{"compound": "monoclinic ZrO₂(001) after fluorination, with 7.5 F atoms/nm² in bridge sites", "system": "surface O atom (bonded to 4 Zr; 2.5 Å below the surface's top heavy atom; one of 8 alike)", "method": "r²SCAN on r²SCAN+rVV10 geometries", "Bader charge on O in the ground state [e]": -1.35, "q_Bader(O) with the core hole (hole charge included) [e]": -0.84, "difference between the highest and lowest initial-state O 1s shifts of like atoms [eV]": 0.16}